First-principles data

| Formula | System | Method | Remark | Result |
|---|---|---|---|---|
| hydroxylated monoclinic HfO₂(1̄11) surface with 2.3 terminal and 2.3 bridging OH groups per nm² | reaction O-H* + Ru(tmm)(CO)3 → O-Ru(CO)3(tmm·H)* (Ru(tmm)(CO)3 = tricarbonyl(trimethylenemethane)ruthenium), in-plane cell area 1.31 nm², pressure of the gas 10 Pa | transition-state theory on HSE06-D3(BJ)//r²SCAN+rVV10 | r2SCAN+rVV10 missed its lab check on sticking probabilities; a lower path may exist; includes a surface proton's move; the adsorbed and transition states count from slightly different forms of the surface; the product can fall back, so it assumes a further step that takes 1 s; the reference surface relaxed to a lower form; the surface rearranged as it relaxed; with estimated vibrations | log10 of the site-normalized net reaction rate in s⁻¹ at 150 °C, with competing channels neglected -9.2; log10 of the site-normalized net reaction rate in s⁻¹ at 250 °C, with competing channels neglected -10.3; log10 of the site-normalized net reaction rate in s⁻¹ at 350 °C, with competing channels neglected -11.1; log10 of the site-normalized net reaction rate in s⁻¹ at 450 °C, with competing channels neglected -11.6 |
| clean (100) surface of TiN | reaction MoCl5 → MoCl4* + Cl* at a full inhibitor layer of phenylphosphonic acid (bound by PhPO3H2 → PC6H6O3* + ½ H2; 4.5 per nm²), less one molecule per cell,, slab cell with a surface area of 1.78 nm² | optB88-vdW//r²SCAN+rVV10 | not checked against measurements; from a constrained structure, not a true saddle; the top may be a constrained point on the way into the layer | energy of the transition state with respect to the separated reactants -1.28 eV; ΔETS = ETS(with inhibitor) − ETS(without inhibitor), best site on each surface 3.78 eV |
| clean W(110) surface | reaction MoO2Cl2 → MoO2Cl* + Cl* at a full inhibitor layer of aniline (bound by aniline → C6H6N* + ½ H2; 2.7 per nm²), less one molecule per cell,, in-plane cell area 1.48 nm², pressure of the gas 10 Pa | transition-state theory on r²SCAN+rVV10 | not checked against measurements; the product can fall back, so it assumes a further step that takes 1 s; with estimated vibrations | log10 of the site-normalized net reaction rate in s⁻¹ at 250 °C, with competing channels neglected -2.7; log10 of the site-normalized net reaction rate in s⁻¹ at 400 °C, with competing channels neglected -2.1; log10 of the site-normalized net reaction rate in s⁻¹ at 550 °C, with competing channels neglected -1.7 |
| clean Ru(0001) surface | reaction Ru(tmm)(CO)3 → C7H5O3Ru* + H* (by C-H scission; Ru(tmm)(CO)3 = tricarbonyl(trimethylenemethane)ruthenium) at a full inhibitor layer of FC6H4NH2 (bound by FC6H4NH2 → C6H5NF* + ½ H2; 2.5 per nm²), less one molecule per cell,, slab cell with a surface area of 1.57 nm² | rev-vdW-DF2//r²SCAN+rVV10 | not checked against measurements | adsorbed-product state energy with respect to the isolated reactants -1.60 eV |
| amorphous SiO₂ with 4.1×10¹⁴ OH/cm² | reaction O-H* + TiBr4 → O-TiBr3* + HBr at a full inhibitor layer of (dimethylamino)trimethylsilane (bound by SiMe3(NMe2) + H* → SiC3H9* + C2H7N; 2.8 per nm²), in-plane cell area 1.45 nm², pressure of the gas 10 Pa | transition-state theory on HSE06-D3(BJ)//r²SCAN+rVV10 | not checked against measurements; one patch of a glass that a learned potential made; the slab has a lower form; with estimated vibrations | log10 of the site-normalized net reaction rate in s⁻¹ at 250 °C, with competing channels neglected -15.6; log10 of the site-normalized net reaction rate in s⁻¹ at 400 °C, with competing channels neglected -12.4; log10 of the site-normalized net reaction rate in s⁻¹ at 550 °C, with competing channels neglected -10.3 |
| bare Cu(111) | reaction [C5H7O2]* + CoCp(CO)2 → [C5H7O2]Co(C5H5)(CO)* + CO (CoCp(CO)2 = dicarbonyl(cyclopentadienyl)cobalt) at a full inhibitor layer of acetylacetone (enol) (bound by Hacac → C5H7O2* + ½ H2; 2.7 per nm²), 1.48 nm² cell, gas at 10 Pa | transition-state theory on rev-vdW-DF2//r²SCAN+rVV10 | not checked against measurements; a higher saddle may lie on the way; no saddle was found; the products lie above the transition state; with estimated vibrations | log10 of the site-normalized net reaction rate in s⁻¹ at 150 °C, with competing channels neglected -20.0; log10 of the site-normalized net reaction rate in s⁻¹ at 250 °C, with competing channels neglected -15.9; log10 of the site-normalized net reaction rate in s⁻¹ at 350 °C, with competing channels neglected -13.1 |